NaNiCoVO6 (C2, no. 5) (start: HSE06) was studied in G₀W₀@HSE06, where its HSE06+G0W0 band gap equals 2.57 eV, its minimum spin-conserving direct band gap (HSE06+G0W0) equals 2.82 eV, its energy separation between spin-up and spin-down conduction band minima from one-shot GW on HSE06 equals 1.94 eV and its splitting between majority- and minority-spin valence band edges in HSE06-based G0W0 equals 0.25 eV.
Within r²SCAN+U, Sr2YMnO5 (C2/m, no. 12) is found to have a volume of 14.2 A^3/atom.